Calculated properties

Ga1 N2 Y1 in R-3m was studied in DFT-LDA (remark: without LO-TO splitting), where its top zone-centre optical mode equals 599 1/cm. Within DFT (PBEsol), zinc selenide in P42/mnm is found to have a compression modulus of 60 GPa. As measured, ZnSe (zincblende, F-43m) has a bulk modulus of 62.4 GPa.